Compound & Space group & System & Method & Remark & Result & experiment \\
\hline
ScTe2 & P-3m1 & - & r²SCAN+rVV10 & - & formation energy from the elements -1.04 eV/atom & - \\
Be$_2$SeTe & I$\bar{4}$2d & - & r²SCAN+rVV10 for the defects, against the other code's G0W0 band edges & - & p-type doping limit above the G0W0 VBM 0.04 eV; n-type pinning energy below the G0W0 conduction band minimum 0.44 eV & - \\
BaGaN$_7$O$_2$Si$_5$ & P1 & - & r2SCAN & - & formation energy from the elements -1.63 eV/atom & - \\
Co$_8$Zn & I4/mmm & - & r2SCAN & - & V/N 11.1 Å³/atom & - \\
Fe$_3$GaLi$_4$O$_8$ & R$\bar{3}$m & - & the RPA on the spins' coupling (on r²SCAN+U's orbitals) & too small to rank the orders & FM stabilisation energy in the random-phase approximation (RPA) -2 meV per magnetic atom & - \\
CrF$_6$Mg & R$\bar{3}$ & - & the RPA on a reaction (on r²SCAN's orbitals) & - & average discharge voltage to a 1.5 V cutoff vs. Li metal (RPA) 3.24 V & - \\
Fe5Ir7 & Cmmm & (041) surface & r2SCAN & - & surface formation energy 2.50 J/m^2 & - \\
CeCrN2 & Pnma & (110) surface & PBEsol & - & E$_{vac}$ − E$_F$ 3.64 eV & - \\
Si$_3$Sr & I4/mmm & - & r2SCAN & - & bulk modulus B 56 GPa & - \\
K$_2$Pb$_2$Se$_3$ & C2/c & - & r²SCAN+rVV10 & - & net magnetization 0.00 μB per atom & - \\
Ta2Be17 & R-3m & - & r2SCAN & - & shear modulus G 169 GPa; Young's modulus of elasticity 367 GPa & Young's modulus 310 GPa (266 K) \\
zinc gallate spinel & - & - & r²SCAN+rVV10 & - & calculated density 6.23 g/cc; cohesive energy (E$_{coh}$) 4.81 eV/atom & density 6.1544 g/cm³ \\